Simulation summary

compound	case	method	remark	result
V_O near an interface of HfO2/SiO2/Si(001)	0.1 Å into the amorphous HfO2 from interface 2, the first interface of SiO2 with HfO2, total charge 0, reaction: the O vacancy + H2 → 2 H on its cations	hybrid DFT (HSE06)	one path at one site in one model; not checked against measurements	forward activation energy 0.24 eV; activation energy of the reverse reaction 2.01 eV; reaction energy -1.77 eV
regular Al-O bond near the a-Al2O3/a-InGaZn4O7 interface	1.3 Å into the amorphous Al2O3 from interface 2, total charge 0, reaction: among the atoms of Al-O + HF, a step that breaks Ga-O, In-O, Zn-F, Zn-O, O-Al, O-H, Al-O and Al-O and forms In-O, Zn-O, O-Al, O-H, O-Al, Al-O, Al-F and Al-F	RPBE	one path at one site in one model; a more direct path may be much lower; more than one step, with one saddle converged; not checked against measurements	forward activation energy 1.53 eV; activation energy of the reverse reaction 1.45 eV
a Si dangling bond (backed by three Si) near the interface of SiO2 on Si0.75Ge0.25(001) strained to Si	0.8 Å into the Si0.75Ge0.25 from interface 2, total charge 0, reaction: Si• + H2O → Si-OH + H	HISS	one path at one site in one model; the bonds that change differ from those named; the released atom ends up bonded, not free; the reactants have a lower arrangement; not checked against measurements	forward activation energy 1.05 eV; reaction energy -0.05 eV
Ge2Si≡Si• center near the interface of HfO2/SiO2 with Si0.75Ge0.25(001) coherently strained to Si	0.6 Å into the Si0.75Ge0.25 from interface 4, the lower (001) face of Si0.75Ge0.25 against SiO2, total charge 0, reaction: Si• + HF → Si-F + H	HISS	one path at one site in one model; a route with other bond changes is lower; the released atom ends up bonded, not free; not checked against measurements	forward activation energy 1.86 eV; activation energy of the reverse reaction 1.82 eV
regular Zn-O bond near the a-HfO2/a-InGa3Zn2O8 interface	0.3 Å into the amorphous HfO2 from interface 1, total charge 0, reaction: Zn-O + H2O → Zn-OH + H-O	HISS	one path at one site in one model; an end point may not be fully relaxed; not checked against measurements	forward activation energy 1.20 eV
a regular Si-Si bond near the interface of SiO2 on Si(001) (model 3)	1.6 Å into the Si from interface 1, total charge 0, reaction: Si-Si + H2 → Si-H + H-Si	DFT (r2SCAN)	one path at one site in one model; the reactants have a lower arrangement; not checked against measurements	forward activation energy 1.57 eV; reaction energy -0.04 eV
O vacancy near the a-Al2O3/c-In2O3(001) (bixbyite) interface	5.2 Å into the amorphous Al2O3 from interface 1, total charge +2, reaction: H in the O vacancy + H on a nearby anion → the vacancy + H2	DFT (r2SCAN)	one path at one site in one model; not checked against measurements	forward activation energy 0.61 eV; activation energy of the reverse reaction 0.32 eV; reaction energy 0.28 eV
an N dangling bond (backed by three Ga) near the interface of Al2SiO5 on GaN(0001)	1.1 Å into the GaN from interface 2, the N face, (000-1), of GaN against Al2SiO5, total charge 0, reaction: among the atoms of N• + H2, a step that breaks N-H and forms N-H	r2SCAN+rVV10	one path at one site in one model; a more direct path may be much lower; not checked against measurements	forward activation energy 0.64 eV; activation energy of the reverse reaction 0.64 eV
regular Si-N bond near the interface of Si3N4 on the polar faces of GaN	1.1 Å into the amorphous Si3N4 from interface 2, the N face, (000-1), of GaN against Si3N4, total charge 0, reaction: Si-N + H2O → Si-OH + H-N	r2SCAN+rVV10	one path at one site in one model; the bonds that change differ from those named; an end point may not be fully relaxed; may include a change elsewhere in the stack; more than one step, with one saddle converged; not checked against measurements	forward activation energy 1.66 eV
regular Al-O bond near the a-Al2O3/a-InGa3Zn2O8 interface	0.8 Å into the amorphous Al2O3 from interface 2, total charge 0, reaction: Al-O + H2 → Al-H + H-O	hybrid DFT (HSE06)	one path at one site in one model; not checked against measurements	forward activation energy 0.31 eV; activation energy of the reverse reaction 0.19 eV; reaction energy 0.12 eV
silicon dangling bond with two N neighbors and one O neighbor, near the interface between Si(001) and Si2N2O	3.4 Å into the amorphous Si2N2O from interface 2, total charge 0, reaction: Si-H + HF → Si-F + H2	DFT (r2SCAN)	one path at one site in one model; the reactants have a lower arrangement; not checked against measurements	forward activation energy 1.41 eV; reaction energy -0.80 eV
Si(001)/Si4O5N2 interface	Si dangling bond (backed by three Si, a model of the Pb1 centre) near the interface, 1.0 Å into the Si from interface 2, total charge +1, reaction: Si-H + H on an anion → bare Si + H2	hybrid DFT (HSE06)	one path at one site in one model; the H2 is bound to the site; this method missed its lab check	forward activation energy 0.55 eV; activation energy of the reverse reaction 0.11 eV; reaction energy 0.44 eV
a Si dangling bond (backed by three Si) near the interface of Al2O3 on Si(001)	0.9 Å into the Si from interface 1, the upper (001) face of Si against Al2O3, total charge 0, reaction: Si-H + H′2 → Si-H′ + HH′	HISS	one path at one site in one model; more than one step, with one saddle converged; the same calculation in HSE06 missed its lab check	forward activation energy 1.89 eV; activation energy of the reverse reaction 1.89 eV
a regular Si-O bond near the interface of amorphous SiO2 on amorphous InGaZnO4	0.4 Å into the amorphous InGaZnO4 from interface 1, total charge 0, reaction: Si-O + H2S → Si-SH + H-O	RPBE	one path at one site in one model; not checked against measurements	forward activation energy 3.15 eV; activation energy of the reverse reaction 1.75 eV; reaction energy 1.40 eV
V_O defect in the interface region of a-HfO2 on a-SiO2	2.0 Å into the amorphous HfO2 from interface 1, total charge +2, reaction: H in the O vacancy + H on a nearby anion → the vacancy + H2	DFT (r2SCAN)	one path at one site in one model; may include a change elsewhere in the stack; not checked against measurements	forward activation energy 0.91 eV; activation energy of the reverse reaction 0.13 eV; reaction energy 0.78 eV
an N dangling bond (backed by two Ga and one Al) near the interface of SiO2 on the polar faces of Al0.25Ga0.75N	0.8 Å into the Al0.25Ga0.75N from interface 2, the N face, (000-1), of Al0.25Ga0.75N against SiO2, total charge 0, reaction: N• + H2 → N-H + H	DFT (r2SCAN)	one path at one site in one model; the start is hardly a minimum; the reactants have a lower arrangement; not checked against measurements	forward activation energy 0.01 eV; reaction energy -0.67 eV